Calculated properties

crystal	space group	case	functional	remark	result
a-InZnO (In:Zn = 1:1)	-	O atom (bonded to 3 In and 1 Zn; to 4 In and 1 Zn without the defect; 3.30 Å from the defect) at an O vacancy (charge 0; the missing O was bonded to 3 In; nearest metals In at 2.0 Å, In at 2.3 Å, In at 2.6 Å, Zn at 3.2 Å and Zn at 3.3 Å)	HSE06 on r²SCAN geometries	such values missed their lab check; a learned potential made the glass; it may ionize in a larger cell	¹⁷O QCC (C_Q) -2.53 MHz
gas-phase ligand exchange Ti(N(CH3)2)2Cl2 + Al(CH3)3 → Ti(N(CH3)2)2(CH3)Cl + Al(CH3)2Cl	-	-	PW6B95-D3(BJ)//ωB97X-D3(BJ)	not checked against measurements	298 K enthalpy of the transition structure for elementary step 1 of 2 on the singlet PES relative to infinitely separated reactants -29.8 kJ mol⁻¹
wurtzite aluminium nitride	P6₃mc	pair made of titanium replacing aluminum and calcium replacing aluminum (TiAl–CaAl), charge -1, spin 1/2, about Cs symmetry, nucleus: Ti with 4 N at 1.90 to 2.05 Å, part of the defect and with the most spin	DD-PBE0 on HSE06 geometries	transition-metal guests' couplings missed their lab check; the orbital term is left out, and may be large	dipolar hyperfine constant T for ⁴⁷Ti (A∥ = a_iso + 2T) 15.8 MHz
AlCl/Rh(100)	-	-	RPBE//rev-vdW-DF2	the same calculation in rev-vdW-DF2 missed its lab check on binding energies	Gibbs free energy change on adsorption (harmonic) at 200 °C and 10 Pa -2.12 eV; Gibbs free energy change on adsorption (harmonic) at 300 °C and 10 Pa -1.89 eV; Gibbs free energy change on adsorption (harmonic) at 400 °C and 10 Pa -1.65 eV
diamond-cubic germanium	-	pair made of sulfur at a substitutional site and carbon at a substitutional site (SGe–CGe), at the measured lattice, charge +1, spin 1/2, about C3v symmetry, nucleus: Ge with 4 Ge at 2.45 Å, 5.76 Å from the atom with the most spin, mean of 3 alike	PBEsol on HSE06 geometries	the isotropic part lacks core polarization	isotropic hyperfine coupling A_iso of the ⁷³Ge nucleus -3.78 MHz; uniaxial part (A∥ − A_iso)/2 of the Ge-73 hyperfine tensor -0.73 MHz
bare Ir(111) surface	-	band of the C-H stretch of CH bonded to two C and Pt (2 modes per cell) at the reacting site after the step Pt(MeCp)Me3 → C9H15Pt* + H* (Pt(MeCp)Me3 dissociates at a C-H bond of the ring's methyl), supercell cross-section 1.0 nm²	r²SCAN+rVV10	such values missed their lab check in r2SCAN+rVV10; the product may have lower forms	harmonic vibrational frequency (intensity-weighted average) 3210 cm⁻¹; anharmonic frequency (Morse estimate) 3083 cm⁻¹; harmonic wavenumber after deuteration (H → D) 2379 cm⁻¹
N₂H₄ on F-functionalized α-cristobalite SiO₂(101) (4.9 F per nm²)	-	molecular adsorption, coverage 0.61 nm⁻²	RPBE-D3//r²SCAN+rVV10	not checked against measurements	E_ads (negative for stable adsorption) -0.39 eV
Mo (molybdenum)	Im-3m	C-H interstitial pair, supercell: 108 sites, separation: 2.05 Å, shared host neighbors: 3, Mo neighbors: 6 for C, 4 for H	r²SCAN	not checked against measurements; the interaction reaches far, so further shells and periodic images may matter	binding energy (positive for attraction) -0.329 eV
CH₃C(CH₂)O/W(110)	-	-	rev-vdW-DF2	-	net QTAIM charge on the adsorbate -1.10 e; Δφ on adsorption at 1.14 nm² per adsorbate -0.49 eV; harmonic ν_max of the adsorbate 3026 cm⁻¹
gaseous RuF2(CO)2	-	name: dicarbonyldifluororuthenium	G0W0@ωB97X-D3(BJ)//ωB97X-D3(BJ)	not checked against measurements; a ground state's spin is unsure	negative of the energy of occupied level 7 relative to vacuum, counted from the highest, degenerate levels grouped 15.0 eV; negative of the energy of occupied level 8 relative to vacuum, counted from the highest, degenerate levels grouped 17.0 eV; negative of the energy of occupied level 9 relative to vacuum, counted from the highest, degenerate levels grouped 17.2 eV; negative of the energy of occupied level 10 relative to vacuum, counted from the highest, degenerate levels grouped 17.6 eV; negative of the energy of occupied level 11 relative to vacuum, counted from the highest, degenerate levels grouped 17.8 eV; negative of the energy of occupied level 12 relative to vacuum, counted from the highest, degenerate levels grouped 20.3 eV
hydroxylated cubic bixbyite In₂O₃(111) with 3.4 bridging OH groups per nm²	-	reaction O-H* + Ti(NMe2)4 → O-Ti(NMe2)3* + HNMe2 (first ligand exchange), periodic surface cell, 1.78 nm²	HSE06-D3(BJ)//r²SCAN+rVV10	not checked against measurements	adsorption energy before reaction (negative if bound) -1.69 eV; energy of the separated products relative to the separated reactants, at the best site found -2.26 eV
Si vacancy near the interface of HfO₂/SiO₂ on (110)-oriented Si	-	0.6 Å into the Si from interface 4, the lower (110) face of Si against SiO2, at a site bonded to 1 O + 3 Si	HSE	one site in one model; one charge is only metastable; the defect moves or rebonds away from this site; includes a wider rearrangement of the stack; not converged with the cell's size; this method missed its lab check	(+2/0) charge transition level above the Si VBM -0.03 eV; E_CBM(Si) − ε(+2/0) 1.16 eV; thermodynamic charge-state transition energy (+2/0) measured from the valence band top of amorphous HfO₂ 2.55 eV; trap depth below the conduction band of amorphous HfO₂, +2/0 transition 3.00 eV; thermodynamic charge-state transition energy (+2/0) measured from the valence band top of amorphous SiO₂ 3.56 eV; trap depth below the conduction band of amorphous SiO₂, +2/0 transition 3.91 eV
Ti₂N (dititanium nitride)	P4₂/mnm	Pᵢ diffusion, stable configuration: substitutional P on the N sublattice plus the ejected N atom	r²SCAN	not checked against measurements; the lowest interstitial has a host atom off its site, which may take a high barrier to reach; in the undisturbed crystal it would dissolve less, bind to vacancies more strongly and perhaps move faster; a lower path may have been missed; reaching this path from the most stable site may cost more	migration energy Em along [001] excluding zero-point energy 0.70 eV; ZPE-corrected diffusion barrier along [001] 0.68 eV
Mo₂C (molybdenum hemicarbide)	Pbcn	vacancy-mediated gallium diffusion, on the Mo site, paired with a V_Mo, axes a < c < b	optB86b-vdW on r²SCAN geometries	not checked against measurements; activation energies built on it missed their lab check	migration barrier within the (010) plane 2.95 eV; upper limit on the migration energy for diffusion in all three dimensions 2.95 eV; energy of the highest solute–vacancy exchange transition state above the lowest-energy solute–vacancy pair 0.75 eV
beta-trisilicon tetranitride	-	pair made of phosphorus replacing silicon and magnesium replacing silicon (PSi–MgSi), charge 0, spin 1/2, about C1 symmetry, nucleus: N with 3 Si at 1.73 to 1.75 Å, 2.75 Å from the atom with the most spin	HSE	-	nitrogen-14 hyperfine interaction tensor eigenvalue closest to zero 1.05 MHz; ¹⁴N principal hyperfine coupling constant (middle by magnitude) 1.08 MHz; largest-magnitude principal component of the nitrogen-14 hyperfine interaction 6.21 MHz; core-polarization contribution to the ¹⁴N isotropic hyperfine coupling constant -1.50 MHz
a-GaZnO (Ga:Zn = 1:1)	-	O atom (bonded to 2 Ga and 2 Zn; to 1 Ga and 2 Zn without the defect; 2.59 Å from the defect) at interstitial H (charge -1; as H on metal; nearest metals Zn at 1.6 Å, Zn at 1.8 Å, Ga at 3.1 Å, Ga at 3.2 Å and Zn at 3.3 Å)	HSE06 on r²SCAN geometries	such values missed their lab check; a learned potential made the glass; usually not the lowest form at this charge	¹⁷O QCC (C_Q) -2.98 MHz